DFT results

DFT-LDA gives Mn2N (P63/mmc) (at 6 GPa) a density of states within about 0.2 eV of the Fermi level of 0.810 states/eV per atom.
DFT-LDA predicts that ZnZr2Sn (#139) (constrained to the MgZr2Sn lattice) has a density of states within about 0.2 eV of the Fermi level of 0.615 states/eV per atom and a mean Fermi velocity of 4.607 10⁵ m/s.